Relaxed structures from a DFT study of a vacancy of O next to interstitial H in SrTiO3 (I4/mcm)

They can include metastable forms, forms that only their symmetry keeps from distorting, and reference structures, such as a clean host or a free molecule. Many lattices were held, and may come from another functional. Learned potentials proposed many of the starting structures, and made any amorphous part.

A supercell with the defect (1 H, 77 O, 26 Sr and 26 Ti atoms, charge +1), relaxed in r2SCAN:
130
Lattice="11.0356 -5.5178 0 8.2767 8.2767 3.913 -2.7588 2.759 11.7386" pbc="T T T"
Ti 11.081 -5.451 0.05
O 8.321 -2.754 1.942
O 5.501 -0.031 1.938
O 11.003 -0.043 1.943
Sr 11.009 -2.735 1.973
Sr 2.776 -0.004 1.985
Sr 8.279 0.011 1.987
O 2.868 2.827 1.963
Sr 5.539 2.753 1.974
O 9.595 -4.234 3.91
O 4.207 -1.438 3.925
O 6.981 -1.327 3.896
O 12.563 -1.285 3.888
O 15.069 1.221 3.911
O 9.592 1.288 3.913
O 4.117 1.364 3.905
O 6.856 1.413 3.863
O 1.323 1.455 3.859
O 12.329 1.453 3.854
Ti 2.67 2.707 3.944
O 15.267 4.017 3.939
H 4.217 4.052 3.94
O 9.711 4.062 3.918
O 6.908 4.155 3.885
O 12.495 4.196 3.893
Ti 5.571 5.608 3.941
O 9.58 6.804 3.908
O 6.815 6.951 3.856
Ti 8.278 -2.736 3.963
O 9.757 -1.484 3.95
Ti 5.523 0.023 3.958
Ti 11.041 0.032 3.961
Ti 8.273 2.771 3.957
Ti 13.788 2.778 3.96
Ti 11.033 5.545 3.958
O 2.8 2.787 5.829
O 5.506 5.464 5.832
O 8.235 -2.817 5.861
Sr 11.009 -2.749 5.916
Sr 2.757 -0.008 5.903
O 5.554 0.003 5.852
Sr 8.279 0.018 5.898
O 11.085 0.007 5.856
Sr 13.781 0.017 5.914
O 8.256 2.735 5.851
O 13.762 2.714 5.856
Sr 5.524 2.755 5.906
Sr 11.034 2.778 5.897
Sr 16.543 2.789 5.908
Sr 8.286 5.516 5.898
O 11.067 5.518 5.852
Sr 13.793 5.532 5.901
O 8.249 8.24 5.855
O 6.83 -1.476 7.825
O 9.587 -1.329 7.76
O 1.469 1.296 7.797
O 6.98 1.289 7.841
O 4.223 1.438 7.8
O 9.74 1.436 7.801
O 15.262 1.438 7.8
O 1.315 4.046 7.819
O 6.834 4.048 7.823
O 12.359 4.061 7.822
O 4.075 4.2 7.817
O 9.592 4.201 7.781
O 15.114 4.191 7.76
O 6.983 6.799 7.812
O 9.742 6.966 7.8
Ti 8.278 -2.72 7.878
Ti 5.51 0.028 7.869
Ti 11.036 0.033 7.874
O 12.495 1.291 7.874
Ti 2.737 2.769 7.869
Ti 8.268 2.783 7.872
Ti 13.796 2.791 7.873
Ti 5.477 5.509 7.869
Ti 11.028 5.542 7.872
Ti 8.216 8.238 7.865
O 8.335 -2.739 9.779
O 10.988 -0.058 9.772
Sr 2.751 0.011 9.81
O 5.49 -0.038 9.766
Sr 8.276 0.03 9.808
O 2.783 2.743 9.761
Sr 0.006 2.779 9.814
Sr 5.511 2.767 9.813
O 8.318 2.756 9.767
Sr 11.034 2.786 9.803
O 13.855 2.783 9.774
Sr 2.756 5.532 9.816
O 5.511 5.501 9.763
Sr 8.267 5.518 9.817
O 11.017 5.489 9.765
Sr 13.791 5.539 9.81
Sr 5.502 8.288 9.824
O 8.308 8.268 9.755
O 12.345 1.436 11.638
O 6.987 -1.323 11.717
O 4.061 1.271 11.734
O 9.589 1.28 11.745
O 1.302 1.442 11.7
O 6.826 1.433 11.685
O 4.224 4.041 11.744
O 1.465 4.197 11.718
O 6.98 4.194 11.715
O 12.499 4.192 11.724
O 4.07 6.801 11.737
O 9.594 6.809 11.731
O 6.835 6.957 11.698
O 12.35 6.953 11.688
O 6.979 9.71 11.718
O 9.752 -1.47 11.811
Ti 5.511 0.025 11.782
Ti 11.058 0.057 11.782
Ti 2.754 2.78 11.782
Ti 8.27 2.785 11.785
Ti 13.798 2.794 11.786
O 9.736 4.046 11.757
O 15.249 4.035 11.82
Ti 5.508 5.537 11.782
Ti 11.029 5.545 11.786
Ti 8.263 8.293 11.778
O 13.703 2.655 13.703
Sr 11.019 2.792 13.703
O 5.553 5.515 13.675
Sr 8.271 5.535 13.724
O 11.077 5.523 13.68
Sr 13.795 5.561 13.708
Sr 5.54 8.285 13.721
O 8.271 8.257 13.672

A supercell with the defect (1 H, 41 O, 14 Sr and 14 Ti atoms, charge +1), relaxed in r2SCAN:
70
Lattice="2.7589 8.2767 3.9129 -8.2767 2.7589 3.9128 0.0001 -5.5178 7.8257" pbc="T T T"
Ti -0.025 -0.009 0.066
O 0.028 -0.085 1.93
Sr -0.029 2.754 1.973
O -1.409 1.326 3.809
O -4.18 1.412 3.826
O 1.334 6.962 3.834
O -1.289 4.075 3.95
O -4.057 4.175 3.935
O 1.511 4.215 3.927
O -1.348 -1.415 3.953
Ti -0.07 -0.036 3.978
Ti -2.73 2.798 3.976
Ti 0 5.539 3.975
O -5.553 0.018 5.815
O 0.021 0.082 5.835
O -2.737 2.666 5.83
O 0.031 5.598 5.837
Sr -0.025 -2.775 5.918
Sr -2.773 -0.011 5.935
Sr -0.018 2.746 5.937
Sr -5.528 2.754 5.923
Sr -2.752 5.505 5.891
O -5.437 5.64 5.859
O -2.793 8.134 5.861
Sr -0.007 8.271 5.894
O -4.15 -1.412 7.739
O -1.396 -1.346 7.741
O -1.376 4.144 7.728
O 1.366 4.101 7.738
O -6.912 4.185 7.744
O -4.118 4.164 7.729
O -4.197 9.542 7.733
O 1.442 1.347 7.828
O -6.852 1.414 7.845
O -4.108 1.369 7.829
O -1.394 6.889 7.843
O -1.307 -4.097 7.852
Ti -2.793 -2.767 7.894
Ti -5.562 -0.009 7.893
Ti -0.038 -0.015 7.887
O -1.336 1.403 7.85
Ti -2.791 2.757 7.889
Ti -5.603 5.462 7.871
Ti -0.048 5.487 7.891
H -4.076 6.855 7.854
Ti -2.703 8.36 7.869
O 0.032 -0.078 9.75
O -5.435 5.496 9.729
Sr -5.539 -2.737 9.809
O -2.732 -2.679 9.757
O -5.492 -0.08 9.758
Sr -2.779 0.006 9.814
Sr -5.544 2.741 9.833
O -2.739 2.837 9.75
Sr -0.026 2.751 9.825
O 0.004 5.425 9.754
Sr -2.771 5.508 9.846
Sr -5.535 8.27 9.841
O -1.405 1.32 11.649
O -4.161 1.419 11.629
O -6.918 1.321 11.653
O -4.152 6.934 11.691
O -6.808 -1.444 11.799
Ti -5.537 -0.001 11.803
Ti -2.8 2.743 11.803
O -1.325 4.087 11.802
O -4.076 4.17 11.764
Ti -5.547 5.516 11.803
Sr -5.547 2.776 13.704
O -5.486 5.594 13.67

A supercell with the defect (1 H, 41 O, 14 Sr and 14 Ti atoms, charge +1), relaxed in HSE06:
70
Lattice="2.7589 8.2767 3.9129 -8.2767 2.7589 3.9128 0.0001 -5.5178 7.8257" pbc="T T T"
Ti -0.038 -0.004 0.07
O 0.031 -0.024 1.92
Sr -0.034 2.756 1.979
O -1.366 -1.392 3.899
O -1.38 1.346 3.858
O -4.153 1.387 3.861
O -1.309 4.096 3.901
O -4.071 4.151 3.884
O 1.491 4.182 3.877
O 1.362 6.938 3.872
Ti -0.085 -0.034 3.982
Ti -2.736 2.812 3.982
Ti -0.012 5.541 3.985
O -5.535 -0.038 5.808
O 0.024 0.017 5.827
O -2.735 2.731 5.822
O 0.032 5.533 5.828
Sr -0.031 -2.774 5.925
Sr -0.029 2.748 5.945
Sr -5.538 2.76 5.928
Sr -2.76 5.515 5.901
O -5.426 5.575 5.853
O -2.793 8.19 5.851
Sr -0.013 8.274 5.899
Sr -2.774 -0.005 5.951
O -1.321 -4.125 7.801
O -4.115 -1.391 7.782
O -1.365 -1.369 7.784
O -6.871 1.381 7.798
O -4.124 1.397 7.79
O -1.35 1.379 7.806
O 1.427 1.37 7.786
O -1.348 4.127 7.768
O 1.393 4.122 7.777
O -6.883 4.158 7.781
O -4.091 4.182 7.772
H -4.092 6.874 7.815
O -1.41 6.867 7.795
O -4.169 9.554 7.773
Ti -2.805 -2.764 7.904
Ti -5.577 -0.007 7.9
Ti -0.048 -0.012 7.896
Ti -2.803 2.76 7.897
Ti -5.614 5.458 7.88
Ti -0.06 5.493 7.901
Ti -2.697 8.369 7.882
O 0.036 -0.021 9.74
O -2.73 2.783 9.742
O 0.009 5.488 9.747
O -5.441 5.552 9.722
Sr -5.548 -2.734 9.815
O -2.723 -2.747 9.75
O -5.496 -0.022 9.75
Sr -2.785 0.011 9.822
Sr -5.55 2.733 9.844
Sr -0.034 2.753 9.838
Sr -5.539 8.272 9.839
Sr -2.779 5.509 9.852
O -6.886 1.34 11.697
O -1.376 1.336 11.69
O -4.131 1.393 11.662
O -4.097 4.14 11.718
O -4.117 6.908 11.724
O -6.822 -1.423 11.758
Ti -5.545 0 11.811
Ti -2.815 2.751 11.811
O -1.341 4.111 11.762
Ti -5.565 5.518 11.806
Sr -5.552 2.777 13.717
O -5.482 5.535 13.659

A supercell with the defect (1 H, 41 O, 14 Sr and 14 Ti atoms, charge +1), relaxed in PBEsol:
70
Lattice="2.7589 8.2767 3.9129 -8.2767 2.7589 3.9128 0.0001 -5.5178 7.8257" pbc="T T T"
Ti -0.032 -0.02 0.07
O -0.05 -0.126 1.925
Sr -0.037 2.748 1.979
O -4.161 1.404 3.726
O 1.35 6.951 3.744
O -1.394 1.342 3.824
O -4.066 4.167 3.899
O 1.499 4.204 3.895
O -1.362 -1.401 4.037
Ti -0.07 -0.039 3.989
Ti -2.735 2.792 3.985
O -1.298 4.091 4.033
Ti 0 5.533 3.986
O -5.471 0.063 5.807
O 0.104 0.129 5.831
O -2.817 2.628 5.825
O 0.115 5.648 5.835
Sr -0.027 -2.778 5.926
Sr -2.778 -0.013 5.95
Sr -5.53 2.743 5.935
Sr -0.012 2.738 5.948
Sr -2.752 5.5 5.898
O -5.362 5.681 5.855
O -2.868 8.099 5.856
Sr 0.001 8.265 5.901
O -1.361 4.133 7.639
O -1.38 -1.358 7.65
O -6.899 4.169 7.651
O -4.104 4.179 7.744
O -4.182 9.555 7.747
O -1.318 -4.107 7.818
O -4.136 -1.396 7.755
O -6.866 1.402 7.81
O -1.349 1.392 7.816
O 1.381 4.118 7.755
O -1.407 6.878 7.804
Ti -2.796 -2.773 7.904
Ti -5.566 -0.015 7.902
Ti -0.047 -0.025 7.891
O -4.12 1.385 7.908
O 1.43 1.364 7.908
Ti -2.79 2.758 7.901
Ti -5.608 5.453 7.867
Ti -0.054 5.481 7.897
H -4.089 6.872 7.933
Ti -2.693 8.364 7.866
O -0.042 -0.117 9.747
O -2.66 2.881 9.748
O -5.507 5.46 9.723
Sr -5.542 -2.734 9.815
O -2.647 -2.629 9.751
O -5.567 -0.114 9.757
Sr -2.782 0.006 9.823
Sr -5.547 2.739 9.847
Sr -0.033 2.745 9.832
O -0.074 5.387 9.75
Sr -5.532 8.261 9.848
Sr -2.781 5.511 9.855
O -4.145 1.407 11.548
O -4.135 6.922 11.605
O -6.903 1.337 11.67
O -1.391 1.337 11.668
O -4.089 4.159 11.73
Ti -5.538 -0.006 11.818
Ti -2.807 2.733 11.814
Ti -5.547 5.512 11.815
O -6.816 -1.432 11.878
O -1.336 4.104 11.884
Sr -5.552 2.773 13.718
O -5.403 5.639 13.667

A supercell with the defect (1 H, 41 O, 14 Sr and 14 Ti atoms, charge +1), relaxed in RPBE:
70
Lattice="2.7589 8.2767 3.9129 -8.2767 2.7589 3.9128 0.0001 -5.5178 7.8257" pbc="T T T"
Ti -0.033 -0.014 0.067
O -0.003 -0.127 1.933
Sr -0.032 2.751 1.97
O -1.435 1.301 3.799
O -4.208 1.436 3.765
O 1.306 6.994 3.779
O -4.025 4.204 3.943
O 1.547 4.25 3.934
O -1.325 -1.438 4.015
Ti -0.07 -0.035 3.981
Ti -2.734 2.795 3.981
O -1.255 4.045 4.011
Ti -0.003 5.537 3.979
O -5.525 0.056 5.816
O 0.062 0.132 5.837
O -2.776 2.615 5.831
O 0.073 5.647 5.84
Sr -0.027 -2.776 5.914
Sr -2.783 -0.015 5.925
Sr -5.524 2.749 5.928
Sr -0.01 2.742 5.935
Sr -2.754 5.505 5.895
O -5.393 5.692 5.86
O -2.834 8.087 5.863
Sr -0.008 8.266 5.897
O -4.173 -1.435 7.728
O -1.419 -1.323 7.679
O -4.133 4.149 7.72
O 1.346 4.08 7.733
O -6.933 4.216 7.689
O -1.393 4.162 7.664
O -4.23 9.507 7.729
O -1.378 6.906 7.848
O -1.278 -4.069 7.856
Ti -2.799 -2.773 7.897
Ti -5.566 -0.012 7.897
Ti -0.045 -0.023 7.886
O -4.086 1.348 7.885
O 1.467 1.325 7.878
O -6.825 1.443 7.853
O -1.312 1.426 7.86
Ti -2.789 2.756 7.893
Ti -5.599 5.473 7.863
Ti -0.051 5.483 7.892
H -4.048 6.829 7.909
Ti -2.715 8.359 7.863
O -5.455 5.463 9.73
Sr -5.542 -2.739 9.802
O -2.693 -2.629 9.758
O -5.522 -0.125 9.763
O 0.002 -0.124 9.752
Sr -2.783 0.006 9.808
Sr -0.032 2.748 9.818
Sr -5.547 2.751 9.823
O -2.7 2.887 9.752
O -0.033 5.378 9.756
Sr -2.782 5.52 9.83
Sr -5.53 8.266 9.835
O -6.941 1.296 11.645
O -1.432 1.293 11.642
O -4.186 1.447 11.568
O -4.176 6.961 11.643
Ti -5.54 -0.004 11.806
Ti -2.807 2.738 11.803
O -4.047 4.199 11.77
Ti -5.547 5.513 11.807
O -6.776 -1.472 11.857
O -1.297 4.06 11.864
Sr -5.549 2.774 13.702
O -5.445 5.635 13.675
